Relaxed structures from a DFT study of atomic Cl adsorbed on Al-terminated γ-TiAl(110) precovered with 11.0 Cl per nm²

They can include metastable forms and reference structures, such as a clean host or a free molecule. Learned potentials proposed many of the starting structures, and made any amorphous part.

A slab (Al48Cl16Ti36), relaxed in rev-vdW-DF2 with the first 48 atoms held:
100
Lattice="12.1905 0 0 -4.0635 11.2331 0 0 0 25" pbc="T T F"
Al 0 1.404 6
Al 4.064 1.404 6
Al 8.127 1.404 6
Al 0 4.212 6
Al 4.064 4.212 6
Al 8.127 4.212 6
Al 0 7.021 6
Al 4.064 7.021 6
Al 8.127 7.021 6
Al 0 9.829 6
Al 4.064 9.829 6
Al 8.127 9.829 6
Ti 2.032 0 7.404
Ti 6.095 0 7.404
Ti 10.159 0 7.404
Ti 2.032 2.808 7.404
Ti 6.095 2.808 7.404
Ti 10.159 2.808 7.404
Ti -2.032 5.617 7.404
Ti 2.032 5.617 7.404
Ti 6.095 5.617 7.404
Ti -2.032 8.425 7.404
Ti 2.032 8.425 7.404
Ti 6.095 8.425 7.404
Al 0 1.404 8.808
Al 4.064 1.404 8.808
Al 8.127 1.404 8.808
Al 0 4.212 8.808
Al 4.064 4.212 8.808
Al 8.127 4.212 8.808
Al 0 7.021 8.808
Al 4.064 7.021 8.808
Al 8.127 7.021 8.808
Al 0 9.829 8.808
Al 4.064 9.829 8.808
Al 8.127 9.829 8.808
Ti 2.032 0 10.212
Ti 6.095 0 10.212
Ti 10.159 0 10.212
Ti 2.032 2.808 10.212
Ti 6.095 2.808 10.212
Ti 10.159 2.808 10.212
Ti -2.032 5.617 10.212
Ti 2.032 5.617 10.212
Ti 6.095 5.617 10.212
Ti -2.032 8.425 10.212
Ti 2.032 8.425 10.212
Ti 6.095 8.425 10.212
Al 8.138 1.421 11.617
Al 0.018 4.202 11.649
Al 4.067 4.179 11.61
Al -0.008 7.028 11.599
Al 4.086 7.044 11.558
Al 8.111 6.998 11.633
Al 8.12 9.813 11.636
Al 4.075 9.861 11.615
Al 0.004 1.424 11.665
Al 4.025 1.36 11.657
Al 8.127 4.212 11.696
Al -0.043 9.818 11.712
Ti 6.018 5.647 12.949
Ti 2.12 5.704 12.87
Ti 6.058 2.697 12.998
Ti 2.078 2.859 12.965
Ti -1.917 5.593 13.036
Ti -2.137 8.296 13.025
Ti 2.112 8.409 12.981
Ti 6.047 8.418 12.952
Ti -2.122 11.217 12.995
Ti 2.035 11.201 13.028
Ti 10.203 0.038 13.064
Ti 10.205 2.833 13.162
Al 0.198 6.953 14.333
Al 8.101 1.378 14.375
Al 4.425 9.828 14.447
Al 4.171 7.001 14.474
Al 4.525 4.19 14.589
Al -0.336 1.427 14.657
Al 7.392 4.154 14.698
Al -0.128 9.722 14.776
Al -0.373 4.257 14.918
Cl 2.136 4.429 14.903
Cl 1.983 1.465 14.954
Cl 9.498 6.759 15.015
Cl -2.406 9.758 14.977
Al 7.109 6.884 15.091
Cl 2.231 9.683 15.091
Al 5.454 1.679 15.423
Cl 9.409 3.558 15.591
Al 6.741 10.317 15.621
Cl -0.013 7.946 16.416
Cl 4.18 0.021 16.565
Cl 3.753 6.834 16.619
Cl 7.278 1.484 16.755
Cl 4.402 3.301 16.756
Cl 7.059 5.307 16.789
Cl 7.537 8.495 16.767
Cl 4.81 10.022 16.801
Cl 11.7 0.73 16.954
Cl -0.103 4.381 17.078

A slab (Al48Cl16Ti36), relaxed in rev-vdW-DF2 with the first 48 atoms held:
100
Lattice="12.1905 0 0 -4.0635 11.2331 0 0 0 25" pbc="T T F"
Al 0 1.404 6
Al 4.064 1.404 6
Al 8.127 1.404 6
Al 0 4.212 6
Al 4.064 4.212 6
Al 8.127 4.212 6
Al 0 7.021 6
Al 4.064 7.021 6
Al 8.127 7.021 6
Al 0 9.829 6
Al 4.064 9.829 6
Al 8.127 9.829 6
Ti 2.032 0 7.404
Ti 6.095 0 7.404
Ti 10.159 0 7.404
Ti 2.032 2.808 7.404
Ti 6.095 2.808 7.404
Ti 10.159 2.808 7.404
Ti -2.032 5.617 7.404
Ti 2.032 5.617 7.404
Ti 6.095 5.617 7.404
Ti -2.032 8.425 7.404
Ti 2.032 8.425 7.404
Ti 6.095 8.425 7.404
Al 0 1.404 8.808
Al 4.064 1.404 8.808
Al 8.127 1.404 8.808
Al 0 4.212 8.808
Al 4.064 4.212 8.808
Al 8.127 4.212 8.808
Al 0 7.021 8.808
Al 4.064 7.021 8.808
Al 8.127 7.021 8.808
Al 0 9.829 8.808
Al 4.064 9.829 8.808
Al 8.127 9.829 8.808
Ti 2.032 0 10.212
Ti 6.095 0 10.212
Ti 10.159 0 10.212
Ti 2.032 2.808 10.212
Ti 6.095 2.808 10.212
Ti 10.159 2.808 10.212
Ti -2.032 5.617 10.212
Ti 2.032 5.617 10.212
Ti 6.095 5.617 10.212
Ti -2.032 8.425 10.212
Ti 2.032 8.425 10.212
Ti 6.095 8.425 10.212
Al 0.014 1.399 11.616
Al 4.062 1.4 11.616
Al 8.101 1.408 11.585
Al 4.056 4.204 11.628
Al 8.113 4.218 11.584
Al 0.012 6.999 11.614
Al 0.045 9.807 11.631
Al 4.044 9.826 11.62
Al 8.129 9.871 11.61
Al 0 4.213 11.721
Al 4.088 7.034 11.654
Al 8.099 7.048 11.65
Ti 6.104 0.022 12.923
Ti 10.057 2.789 12.934
Ti 6.095 2.785 12.993
Ti 6.161 5.541 13.022
Ti 10.024 5.66 13.028
Ti -2.004 8.477 12.989
Ti 6.12 8.586 13.014
Ti 9.921 0.036 13.133
Ti 2.09 2.711 13.102
Ti 2.151 5.626 13.111
Ti 2.118 8.381 13.114
Ti -1.897 11.221 13.08
Al -0.186 1.391 14.253
Al -0.008 6.93 14.258
Al 8.134 9.951 14.324
Al 4.562 7.053 14.378
Al 4.428 1.403 14.498
Al 4.455 4.177 14.469
Al 7.442 7.126 14.688
Al -0.296 9.665 14.739
Cl 9.607 4.111 14.906
Al -0.274 4.15 14.851
Cl 2.179 9.976 14.943
Cl 2.089 4.138 15.096
Cl -2.507 7.222 15.081
Cl 2.337 1.143 15.346
Al 6.978 1.878 15.335
Cl 8.991 0.678 15.437
Cl 2.585 7.073 15.372
Al 5.729 9.403 15.52
Al 6.701 4.793 15.684
Cl -0.327 2.388 16.431
Cl -0.146 5.823 16.467
Cl 7.774 10.026 16.636
Cl 5.32 1.127 16.743
Cl 4.649 4.534 16.801
Cl -0.522 9.443 16.877
Cl 7.264 6.612 17.029
Cl 7.699 3.267 17.118
Cl 4.564 9.053 17.293

A slab (Al48Cl16Ti36), relaxed in rev-vdW-DF2 with the first 48 atoms held:
100
Lattice="12.1905 0 0 -4.0635 11.2331 0 0 0 25" pbc="T T F"
Al 0 1.404 6
Al 4.064 1.404 6
Al 8.127 1.404 6
Al 0 4.212 6
Al 4.064 4.212 6
Al 8.127 4.212 6
Al 0 7.021 6
Al 4.064 7.021 6
Al 8.127 7.021 6
Al 0 9.829 6
Al 4.064 9.829 6
Al 8.127 9.829 6
Ti 2.032 0 7.404
Ti 6.095 0 7.404
Ti 10.159 0 7.404
Ti 2.032 2.808 7.404
Ti 6.095 2.808 7.404
Ti 10.159 2.808 7.404
Ti -2.032 5.617 7.404
Ti 2.032 5.617 7.404
Ti 6.095 5.617 7.404
Ti -2.032 8.425 7.404
Ti 2.032 8.425 7.404
Ti 6.095 8.425 7.404
Al 0 1.404 8.808
Al 4.064 1.404 8.808
Al 8.127 1.404 8.808
Al 0 4.212 8.808
Al 4.064 4.212 8.808
Al 8.127 4.212 8.808
Al 0 7.021 8.808
Al 4.064 7.021 8.808
Al 8.127 7.021 8.808
Al 0 9.829 8.808
Al 4.064 9.829 8.808
Al 8.127 9.829 8.808
Ti 2.032 0 10.212
Ti 6.095 0 10.212
Ti 10.159 0 10.212
Ti 2.032 2.808 10.212
Ti 6.095 2.808 10.212
Ti 10.159 2.808 10.212
Ti -2.032 5.617 10.212
Ti 2.032 5.617 10.212
Ti 6.095 5.617 10.212
Ti -2.032 8.425 10.212
Ti 2.032 8.425 10.212
Ti 6.095 8.425 10.212
Al 4.066 1.386 11.629
Al 8.106 1.417 11.64
Al 0.007 4.182 11.621
Al 4.075 4.238 11.601
Al 8.1 4.226 11.645
Al 0.027 6.99 11.604
Al 4.058 7.022 11.629
Al 8.112 7.018 11.585
Al -0.013 9.828 11.609
Al 4.061 9.822 11.596
Al 8.133 9.831 11.633
Al 0.021 1.427 11.707
Ti 6.06 0.001 13.039
Ti 10.154 0.046 13.013
Ti 2.231 2.819 13.015
Ti 6.066 2.85 13.01
Ti -2.009 5.602 13.018
Ti 2.063 5.6 13.044
Ti 6.087 5.667 13.023
Ti -1.975 8.329 12.959
Ti 2.024 8.405 12.958
Ti 6.118 8.459 12.98
Ti -2.034 11.132 13.013
Ti 10.051 2.846 13.144
Al 0.1 4.145 14.301
Al 8.095 7.027 14.317
Al 4.017 9.812 14.329
Al 0.28 9.814 14.417
Al 7.699 1.409 14.483
Al 7.721 4.255 14.552
Al -0.299 6.955 14.699
Al 7.651 9.832 14.652
Al 0.084 1.415 14.806
Cl 2.89 4.256 14.918
Cl 2.37 1.303 14.961
Cl 2.111 7.168 15.009
Cl -2.181 9.559 15.034
Cl 9.895 1.342 15.181
Cl 9.927 4.409 15.204
Al 5.665 7.549 15.476
Al 5.422 0.74 15.647
Al 5.25 4.141 15.561
Cl 0.228 3.149 16.466
Cl 4.478 9.182 16.596
Cl 7.701 7.514 16.681
Cl 7.92 11.037 16.67
Cl 7.301 4.176 16.834
Cl -0.635 6.899 16.843
Cl 0.41 10.214 16.789
Cl 7.318 0.902 16.888
Cl 4.651 5.967 16.864
Cl 4.486 2.45 16.964

A slab (Al48Cl16Ti36), relaxed in rev-vdW-DF2 with the first 48 atoms held:
100
Lattice="12.1905 0 0 -4.0635 11.2331 0 0 0 25" pbc="T T F"
Al 0 1.404 6
Al 4.064 1.404 6
Al 8.127 1.404 6
Al 0 4.212 6
Al 4.064 4.212 6
Al 8.127 4.212 6
Al 0 7.021 6
Al 4.064 7.021 6
Al 8.127 7.021 6
Al 0 9.829 6
Al 4.064 9.829 6
Al 8.127 9.829 6
Ti 2.032 0 7.404
Ti 6.095 0 7.404
Ti 10.159 0 7.404
Ti 2.032 2.808 7.404
Ti 6.095 2.808 7.404
Ti 10.159 2.808 7.404
Ti -2.032 5.617 7.404
Ti 2.032 5.617 7.404
Ti 6.095 5.617 7.404
Ti -2.032 8.425 7.404
Ti 2.032 8.425 7.404
Ti 6.095 8.425 7.404
Al 0 1.404 8.808
Al 4.064 1.404 8.808
Al 8.127 1.404 8.808
Al 0 4.212 8.808
Al 4.064 4.212 8.808
Al 8.127 4.212 8.808
Al 0 7.021 8.808
Al 4.064 7.021 8.808
Al 8.127 7.021 8.808
Al 0 9.829 8.808
Al 4.064 9.829 8.808
Al 8.127 9.829 8.808
Ti 2.032 0 10.212
Ti 6.095 0 10.212
Ti 10.159 0 10.212
Ti 2.032 2.808 10.212
Ti 6.095 2.808 10.212
Ti 10.159 2.808 10.212
Ti -2.032 5.617 10.212
Ti 2.032 5.617 10.212
Ti 6.095 5.617 10.212
Ti -2.032 8.425 10.212
Ti 2.032 8.425 10.212
Ti 6.095 8.425 10.212
Al -0.026 1.408 11.586
Al 4.078 1.399 11.616
Al 8.126 1.4 11.616
Al -0.014 4.218 11.584
Al 8.12 4.204 11.628
Al 4.076 6.999 11.614
Al 4.108 9.807 11.631
Al 8.107 9.826 11.62
Al 0.002 9.871 11.61
Al 4.064 4.213 11.721
Al -0.028 7.048 11.65
Al 8.151 7.034 11.654
Ti 10.167 0.021 12.924
Ti 1.93 2.789 12.934
Ti 10.159 2.785 12.994
Ti -1.966 5.542 13.022
Ti 1.897 5.66 13.028
Ti 2.059 8.478 12.989
Ti -2.007 8.586 13.014
Ti 1.793 0.036 13.134
Ti 6.153 2.711 13.102
Ti 6.215 5.626 13.111
Ti 6.181 8.381 13.114
Ti 2.166 11.221 13.08
Al 3.877 1.391 14.254
Al 4.055 6.93 14.258
Al 0.007 9.951 14.325
Al 8.626 7.053 14.378
Al 8.492 1.403 14.498
Al 8.518 4.177 14.469
Al -0.685 7.126 14.688
Al 3.767 9.665 14.739
Cl 1.479 4.111 14.906
Al 3.789 4.15 14.851
Cl 6.241 9.976 14.944
Cl 6.152 4.138 15.096
Cl 1.556 7.222 15.081
Cl 6.4 1.143 15.345
Al 11.042 1.877 15.335
Cl 0.864 0.678 15.438
Cl 6.648 7.073 15.372
Al -2.398 9.403 15.52
Al -1.425 4.793 15.684
Cl 3.736 2.388 16.432
Cl 3.917 5.823 16.466
Cl -0.354 10.026 16.636
Cl 9.383 1.127 16.743
Cl 8.712 4.534 16.801
Cl 3.54 9.443 16.877
Cl -0.862 6.612 17.029
Cl -0.428 3.267 17.118
Cl 8.627 9.052 17.293

A slab (Al48Cl16Ti36), relaxed in rev-vdW-DF2 with the first 48 atoms held:
100
Lattice="12.1905 0 0 -4.0635 11.2331 0 0 0 25" pbc="T T F"
Al 0 1.404 6
Al 4.064 1.404 6
Al 8.127 1.404 6
Al 0 4.212 6
Al 4.064 4.212 6
Al 8.127 4.212 6
Al 0 7.021 6
Al 4.064 7.021 6
Al 8.127 7.021 6
Al 0 9.829 6
Al 4.064 9.829 6
Al 8.127 9.829 6
Ti 2.032 0 7.404
Ti 6.095 0 7.404
Ti 10.159 0 7.404
Ti 2.032 2.808 7.404
Ti 6.095 2.808 7.404
Ti 10.159 2.808 7.404
Ti -2.032 5.617 7.404
Ti 2.032 5.617 7.404
Ti 6.095 5.617 7.404
Ti -2.032 8.425 7.404
Ti 2.032 8.425 7.404
Ti 6.095 8.425 7.404
Al 0 1.404 8.808
Al 4.064 1.404 8.808
Al 8.127 1.404 8.808
Al 0 4.212 8.808
Al 4.064 4.212 8.808
Al 8.127 4.212 8.808
Al 0 7.021 8.808
Al 4.064 7.021 8.808
Al 8.127 7.021 8.808
Al 0 9.829 8.808
Al 4.064 9.829 8.808
Al 8.127 9.829 8.808
Ti 2.032 0 10.212
Ti 6.095 0 10.212
Ti 10.159 0 10.212
Ti 2.032 2.808 10.212
Ti 6.095 2.808 10.212
Ti 10.159 2.808 10.212
Ti -2.032 5.617 10.212
Ti 2.032 5.617 10.212
Ti 6.095 5.617 10.212
Ti -2.032 8.425 10.212
Ti 2.032 8.425 10.212
Ti 6.095 8.425 10.212
Al 4.06 1.399 11.615
Al 8.128 1.404 11.643
Al 4.062 4.222 11.615
Al 8.134 4.187 11.638
Al 4.06 7.019 11.599
Al 8.15 7.048 11.558
Al -0.003 9.812 11.608
Al 4.085 9.816 11.632
Al -0.02 1.411 11.695
Al 0.003 4.223 11.688
Al -0.013 7.005 11.672
Al 8.115 9.87 11.662
Ti 6.022 2.791 12.927
Ti 6.167 5.716 12.876
Ti 2.051 11.141 12.944
Ti 2.054 0.044 13.011
Ti 2.043 2.822 13.013
Ti 10.106 5.621 12.982
Ti -2.067 8.415 12.986
Ti 6.137 8.422 12.958
Ti 10.152 2.805 13.15
Ti 2.099 5.616 13.059
Ti 2.081 8.402 13.053
Ti 10.099 0.014 13.155
Al 4.179 7.027 14.331
Al 8.154 7.099 14.359
Al -0.125 9.849 14.37
Al 8.003 1.436 14.45
Al 0.446 1.351 14.589
Al 0.505 4.066 14.64
Cl 5.668 1.305 14.846
Cl 5.744 4.341 14.79
Al 8.034 4.259 14.806
Al -3.162 9.777 14.92
Al 3.501 9.78 14.86
Cl 1.342 7.087 15.01
Cl 5.958 9.61 15.032
Al -1.106 7.403 15.123
Cl 10.473 4.44 15.189
Cl 10.471 1.355 15.301
Al 2.916 1.087 15.509
Al 2.995 4.67 15.567
Cl 7.935 5.995 16.416
Cl 7.973 2.64 16.546
Cl 4.115 6.376 16.661
Cl -0.144 10.596 16.66
Cl 3.838 2.885 16.789
Cl 1.065 1.275 16.904
Cl 1.056 4.577 16.864
Cl 8.467 9.357 16.954
Cl 3.357 10.106 16.989
Cl -1.093 7.144 17.239

A slab (Al48Cl15Ti36), relaxed in rev-vdW-DF2 with the first 48 atoms held:
99
Lattice="12.1905 0 0 -4.0635 11.2331 0 0 0 25" pbc="T T F"
Al 0 1.404 6
Al 4.064 1.404 6
Al 8.127 1.404 6
Al 0 4.212 6
Al 4.064 4.212 6
Al 8.127 4.212 6
Al 0 7.021 6
Al 4.064 7.021 6
Al 8.127 7.021 6
Al 0 9.829 6
Al 4.064 9.829 6
Al 8.127 9.829 6
Ti 2.032 0 7.404
Ti 6.095 0 7.404
Ti 10.159 0 7.404
Ti 2.032 2.808 7.404
Ti 6.095 2.808 7.404
Ti 10.159 2.808 7.404
Ti -2.032 5.617 7.404
Ti 2.032 5.617 7.404
Ti 6.095 5.617 7.404
Ti -2.032 8.425 7.404
Ti 2.032 8.425 7.404
Ti 6.095 8.425 7.404
Al 0 1.404 8.808
Al 4.064 1.404 8.808
Al 8.127 1.404 8.808
Al 0 4.212 8.808
Al 4.064 4.212 8.808
Al 8.127 4.212 8.808
Al 0 7.021 8.808
Al 4.064 7.021 8.808
Al 8.127 7.021 8.808
Al 0 9.829 8.808
Al 4.064 9.829 8.808
Al 8.127 9.829 8.808
Ti 2.032 0 10.212
Ti 6.095 0 10.212
Ti 10.159 0 10.212
Ti 2.032 2.808 10.212
Ti 6.095 2.808 10.212
Ti 10.159 2.808 10.212
Ti -2.032 5.617 10.212
Ti 2.032 5.617 10.212
Ti 6.095 5.617 10.212
Ti -2.032 8.425 10.212
Ti 2.032 8.425 10.212
Ti 6.095 8.425 10.212
Al 8.126 1.421 11.602
Al 4.057 4.169 11.605
Al 0.004 7.03 11.601
Al 4.077 7.048 11.562
Al 8.108 6.995 11.641
Al 8.126 9.819 11.64
Al 4.063 9.855 11.616
Al 0.001 1.426 11.672
Al 4.037 1.364 11.654
Al 0.027 4.194 11.652
Al 8.126 4.224 11.685
Al -0.03 9.817 11.701
Ti 5.985 5.62 12.897
Ti 2.121 5.692 12.872
Ti 1.988 0.008 12.987
Ti 10.168 0.039 12.983
Ti 6.079 2.704 13.007
Ti 2.087 2.83 12.997
Ti -1.892 5.6 13.023
Ti -2.129 8.295 13.002
Ti 2.122 8.42 13.009
Ti 6.084 8.415 13
Ti 2.042 11.197 13.046
Ti 10.152 2.867 13.152
Al 0.227 6.932 14.346
Al 8.099 1.384 14.376
Al -0.363 1.347 14.508
Al 4.228 6.998 14.47
Al 4.466 9.841 14.464
Al 4.531 4.192 14.593
Al 7.47 4.165 14.656
Al -0.018 9.698 14.729
Al -0.44 4.206 14.926
Cl 2.157 4.419 14.909
Cl -2.298 9.755 14.93
Cl 1.868 1.454 15.046
Cl 9.528 6.75 15.006
Al 7.183 7.135 15.031
Cl 2.331 9.665 15.185
Al 6.998 9.921 15.231
Al 5.458 1.676 15.43
Cl 9.37 3.499 15.723
Cl 0.017 7.918 16.419
Cl 4.182 0.014 16.529
Cl 7.026 5.462 16.623
Cl 3.782 6.903 16.612
Cl 5.145 10.181 16.676
Cl 7.257 1.401 16.765
Cl 4.451 3.317 16.769
Cl 7.845 8.652 16.946
Cl -0.064 4.201 17.075
